{"formula": "amorphous In-Ga oxide (In:Ga = 1:5)", "case": "O atom (neighbours Ga at 1.87 Å (which has 4 O), Ga at 1.93 Å (4 O), Ga at 1.95 Å (5 O); 2.26 Å from the defect) at an O vacancy (charge 0; the missing O was bonded to 1 In and 2 Ga; nearest metals Ga at 1.6 Å, Ga at 2.1 Å, In at 2.2 Å, Ga at 3.0 Å and Ga at 3.3 Å), 1 eV broadening, energy scale calibrated to ZnO's measured peak", "xc": "r²SCAN with a full core hole", "remark": "such values missed their lab check; a learned potential made the glass", "O K-edge absorption onset at a cross section of 0.25 Mb [eV]": 532.48, "centroid energy of the O K-edge absorption spectrum between 528 and 548 eV [eV]": 538.97, "photon energy of the 1st of 2 absorption maxima at the oxygen K edge [eV]": 534.6, "O K-edge NEXAFS peak energy (2nd peak out of 2) [eV]": 540.2}
{"formula": "HfN", "sg": "Fm-3m", "case": "free-standing [110] nanowire (d = 0.43 nm), 4 atoms per repeat, as Hf2N2, 300 K, current along the wire", "xc": "RPBE on rescaled r²SCAN geometries", "remark": "not checked against measurements", "ballistic-limit conductance (chemical potential shift Δμ = -0.2 eV) [G₀]": 1.15, "ballistic-limit conductance (chemical potential shift Δμ = -0.1 eV) [G₀]": 0.0398, "ballistic-limit conductance (chemical potential shift Δμ = +0.1 eV) [G₀]": 0.0413, "ballistic-limit conductance (chemical potential shift Δμ = +0.2 eV) [G₀]": 0.674}
{"formula": "adsorbed CoCl2 reacting with adsorbed H to give adsorbed CoCl plus adsorbed HCl on the Si-terminated (111) surface of CoSi2 precovered with 10.8 H per nm²", "case": "1.12 nm² cell", "xc": "r²SCAN+rVV10//rev-vdW-DF2", "remark": "the same calculation in rev-vdW-DF2 missed its lab check on clean surfaces' barriers; the layer rearranges into a higher form than its reference, and a lower one may exist; the barrier may be too low, as DFT didn't follow the whole path", "activation energy relative to the separately adsorbed reactants [eV]": 1.45, "E_a,rev (from separately adsorbed products) [eV]": 0.39}
{"formula": "SiC", "sg": "F-43m", "case": "substitutional Ni on the Si site at the Si-core 90° Shockley partial, Burgers vector 1/6⟨112⟩, line along ⟨110⟩, glide plane (111), core structure: glide set, with the double-period reconstruction, one defect per 12.3 Å of line", "xc": "DFT-r2SCAN", "remark": "this method missed its lab check in Si", "segregation energy from the bulk (charge state -1) to the dislocation core (charge state 0), Fermi level at mid-gap, sign chosen so that positive means attraction [eV]": 2.49, "binding energy to the dislocation in charge state +2 (positive = attractive) [eV]": 3.26, "binding energy to the dislocation in charge state +1 (positive = attractive) [eV]": 2.75, "binding energy to the dislocation in charge state 0 (positive = attractive) [eV]": 2.49, "binding energy to the dislocation in charge state -1 (positive = attractive) [eV]": 1.92}